Calculated properties

When MnCoTe2 [Pmma] (-3% biaxial strain in the (001) plane) is calculated with SevenNet-l3i5 (machine-learned potential), the energy relative to the unstrained cell is 20.55 meV/atom and the mean in-plane stress, positive in tension is -6.166 GPa.
We ran PBE+D3(BJ) on kesterite Cu₂ZnSnSe₄ (+2.4% biaxial strain in the (001) plane) and found that its energy relative to the unstrained cell is 6.049 meV/atom and its mean in-plane stress, positive in tension is 1.542 GPa.
When Pb₅C₄Ge [P3m1, No. 156] is calculated with WC, the density of states within about 0.2 eV of the Fermi level is 0.229 states/eV per atom.
We ran HSE06@PBE on ordered W₀.₂₅Mo₀.₇₅O₃ [Pm, No. 6] (+0.75% uniaxial strain along [100]) and found that its calculated band gap is 3.2 eV.
We ran LDA on ordered Cd₀.₅Zn₀.₅Se₀.₅Te₀.₅ [Pmm2, No. 25] (-2% biaxial strain in the (001) plane) and found that its longest distance from Se to its first shell of neighbours is 2.596 Å and its strain normal to the (001) plane is 2.540 %.
When CdHgS2 [P-4m2] (+1% uniaxial strain along [110]) is calculated with PBEsol, the calculated smallest direct gap is 0.170 eV.
We ran GFN1-xTB (tight binding) on ordered Ta₀.₂₅Nb₀.₇₅S₂ [P2/m, No. 10] (+0.75% biaxial strain in the (001) plane) (remark: doubtful: this method may have relaxed the cell to another structure than the given one) and found that its density of states within about 0.4 eV of the Fermi level is 1.165 states/eV per atom, its energy relative to the unstrained cell is 1.037 meV/atom and its mean in-plane stress, positive in tension is 1.179 GPa.
When an ultrathin sheet of ReSSe is calculated with PBEsol, the energy of formation is -0.2 eV per atom.